Calculated properties

formula & space group & functional & second-order elastic constant C$_{44}$ [GPa] & Voigt-Reuss-Hill Poisson ratio ν$_{VRH}$ & longitudinal wave velocity of the polycrystalline aggregate [km s⁻¹] & polycrystalline shear wave velocity [km s⁻¹] & elastic Debye temperature θ$_D$ [K] & experiment \\
\hline
RbMgAgTe$_2$ & I$\bar{4}$m2 & PET-OMat-S (machine-learned potential) & 5.26 & 0.314 & 2.512 & 1.308 & 135.8 & - \\
YOs$_2$Al$_2$B & P4/mmm & PET-OMat-S (machine-learned potential) & 62.64 & 0.248 & 5.543 & 3.208 & 419.4 & - \\
Ti$_3$Cu$_2$ & I4/mmm & PET-OMat-S (machine-learned potential) & 85.59 & 0.317 & 5.554 & 2.874 & 389.0 & Cu0.4Ti0.6 (alloy, amorphous): Debye temperature = 306 K (calorimetric, melt-spun ribbon, from low-temperature T^3 term, pulse calorimetry) \\
TiRh$_2$Li & P4/mmm & PET-MAD-S 1.6 (machine-learned potential) & 51.44 & 0.294 & 5.264 & 2.846 & 397.6 & - \\
B2 LuZn & - & rev-vdW-DF2 & 54.47 & 0.268 & 3.547 & 1.997 & 240.7 & - \\
Zr$_3$NbSi$_2$C$_2$ & P3m1 & PET-OMat-S (machine-learned potential) & 111.5 & 0.260 & 6.800 & 3.873 & 512.1 & - \\
Zr$_2$S & P$\bar{3}$m1 & PET-OMAD-S (machine-learned potential) & 65.96 & 0.307 & 5.529 & 2.920 & 360.4 & - \\
Pd$_2$NiGa & P4/mmm & PET-OMat-S (machine-learned potential) & 78.00 & 0.341 & 4.840 & 2.379 & 330.9 & - \\